First-principles data

Compound & Symmetry & System & Theory & e²Qq/h (¹⁴N) [MHz] & net spin within the atom's Voronoi cell [electrons] \\
\hline
AlN & - & boron-vacancy pair (B_Al–V_N), charge 0, spin 1/2, about Cs symmetry, nucleus: N with 1 B at 1.60 Å and 3 Al at 1.90 to 1.94 Å, 1.6 Å from the atom with the most spin & r2SCAN on HSE06 geometries & 1.37 & 0.043 \\
wurtzite GaN & P63mc & W on Ga's site, charge +2, spin 1/2, about Cs symmetry, nucleus: N with 1 W at 1.93 Å and 3 Ga at 2.01 to 2.03 Å, 1.93 Å from the atom with the most spin & r2SCAN on HSE06 geometries & 0.69 & 0.046 \\